Within r²SCAN, the (11-1) surface of Zn2ScNbN4 in Pm is found to have a surface energy of 1.28 J/m2.
Ge2 O6 Sr1 V1 in Pbcn was studied in r²SCAN+U, where its density equals 4.96 g/cm³ and its energy above competing phases equals 52 meV/atom.
Within PBEsol+DMFT at 600 K with J = 1 eV and a fixed double counting, Mn1 V3 in R-3m (j: 1.0, double counting: fixed, bands: pbesol, kelvin: 600) is found to have a magnetic ions' share of the states at the poorer edge of the gap by DMFT, taken as 0 if there is no gap or a wide band sets it of 0.00 %.
Within r²SCAN+U, MnFeV2O6 in P1 is found to have a volume of 10.5 Å³/atom.
magnesium aluminate in Pc was studied in r²SCAN, where its computed band gap equals 4.75 eV.
Cu8 Ti5 Zn3 in Pm-3m was studied in r²SCAN, where its volume equals 13.5 Å³/atom.
Mn1 O5 Sc1 Th1 in Pnma was studied in r²SCAN+U (remark: the magnetic order is undecided), where its largest atomic moment equals 3.21 μB, its magnetisation equals 0.00 T and its lead of parallel spins over the best other order equals 0.0 meV per magnetic atom.
Be1 Hg1 Se2 in P3 was studied in r²SCAN+rVV10, where its density equals 6.74 g/cm³, its energy above competing phases equals 56 meV/atom, its cohesive energy equals 3.05 eV/atom and its states at Fermi level equals 0.01 per eV per atom.
Within r²SCAN+DMFT at 600 K with J = 0.3 eV, paramagnetic, N2 Ti1 V1 in R-3m (j: 0.3, double counting: following, bands: r2scan, kelvin: 600) is found to have a paramagnet's gap by DMFT of 0.0 eV.
Within r²SCAN, silver indium selenide in R-3m is found to have a net moment of 0.00 μB/atom.
Al1 Fe5 Ge1 Si3 in R3m was studied in r²SCAN, where its energy of formation equals -0.16 eV/atom.
Ag1 Fe2 Na1 S4 in Pc was studied in r²SCAN, where its volume equals 21.9 Å³/atom.